Calculated properties

Calculations on the (10-10) surface of Mg2Pb [P-3m1] (11.7 Å film) with GGA-PBEsol yield an E_surf of 0.6 J m⁻². With MACE-MPA-0 (machine-learned potential), we obtain for a neutral iridium-on-rhodium antisite (IrRh) in RhIrO4 [Cmmm] (relative to the pure elements, supercell of 24 atoms) an energy of formation of 0.0 eV. Calculations on KAgTe [P4/nmm] with GGA-PBEsol yield a cell parameter a of 4.720 Å, a unit-cell edge length c of 7.880 Å, a volumetric mass density of 5.195 g/cm3, a ⟨dNN⟩ of 3.080 Å and a shortest interatomic contact of 2.887 Å. With MACE-MPA-0+D3(BJ) (machine-learned potential), we obtain for a sheet of Sb2Se3 [Pnma] (1 layer) a cleavage energy of 0.5 J m⁻². Calculations on a substitutional tantalum impurity at the zirconium site (TaZr) in HfZr2N3 [P-3m1] (1 of 8 replaced) with GGA-PBEsol yield a near-Fermi-level density of states (DOS, window half-width ≈ 0.4 eV) of 0.335 states/eV per atom. With LDA, we obtain for the (111) surface plane of cuprite (Cu2O) (9.8 Å slab) a calculated Eg of 0.5 eV. In the lab, bulk Cu2O (Pn-3m) shows a band gap of 2.1 eV (direct). With GGA-PBEsol, we obtain for ferroelectric LiNbO3 [R3c] a cell parameter a of 5.133 Å and a unit-cell edge length c of 13.81 Å. In experiments on it, a = 5.15, c = 13.867 Å (298 K). With GGA-PBE, we obtain for a two-dimensional crystal of Y8Cl7F (remark: doubtful: the cell and its end members may not have kept one structure) an alloy formation energy referenced to the corresponding YCl and YF sheets of -5.924 meV per atom. Calculations on the (0001) surface plane of β-Si3N4 [P6_3/m] (7.3 Å slab) with GGA-PBE yield an electron affinity (EA) of 3.9 eV. Experiment gives Si3N4 (amorphous) an electron affinity of 2.1 eV. Calculations on the (11-20) surface of In4GaP3As2 [R3m] (6.2 Å film) with PBE+D3 (remark: doubtful: it includes the strain energy of another functional's geometry) yield an E_surf of 0.7 J m⁻². With GGA-PBEsol, we obtain for the (11-20) surface of GaAlSb2 [R3m] (4.3 Å film) an electron affinity (EA) of 3.8 eV. Calculations on a neutral O vacancy (site 3 of 7) in La2Ti2O7 [Cmc21] (44-atom cell) with GGA-PBEsol yield a calculated widest band gap in the vicinity of the Fermi level of 2.631 eV and a calculated ε(lowest unoccupied) − ε(highest occupied) of 0.000 eV. When undoped La2Ti2O7 (P21) is measured, the optical gap is 4.0 eV.